Calculated properties

1. (010)-oriented BaAs₃ surface (space group P2₁/c, no. 14), 15.7 Å film: PBEsol calculated bandgap 0.00 eV
2. (100)-oriented Ba₂Sc₂Sb₂P surface (space group I4/mmm, no. 139), 12.3 Å film: r2SCAN calculated bandgap 0.00 eV
3. (110)-oriented HfTiNbSi₆ surface (space group Imm2, no. 44), 4.6 Å film: HSE06 calculated bandgap 0.00 eV
4. (100)-oriented MnPdP surface (space group P4/nmm, no. 129), 5.4 Å film: HSE06 calculated bandgap 0.00 eV
5. (11-20)-oriented Ga₂AlBAs₄ surface (space group R3m, no. 160), 9.6 Å film: r2SCAN+D4 calculated bandgap 0.90 eV
6. Na3Sr3Sb2Bi (space group P-62m), (10-10) surface, 21.3 Å film: HSE06 calculated bandgap 0.87 eV
7. KAuC₂ (space group C2/m, no. 12): r2SCAN+rVV10 calculated bandgap 1.96 eV
8. rock-salt SrO (space group Fm-3m): HSE06 calculated bandgap 4.77 eV; vs lab value: band gap 5.8 eV
9. (110)-oriented Mg₄Ga₂N surface (space group I4₁/amd, no. 141), 6.0 Å film: HSE06 calculated bandgap 0.00 eV
10. KO (potassium peroxide) (space group Cmce, no. 64), (110) surface, 9.6 Å film: HSE06 calculated bandgap 2.42 eV
11. Mn₂V₂Cr₃Ru (space group Pmmm, no. 47): AM05 (remark: doubtful) calculated bandgap 0.00 eV
12. (100)-oriented WRh₂Cu surface (space group I4/mmm, no. 139), 7.7 Å film: HSE06 calculated bandgap 0.00 eV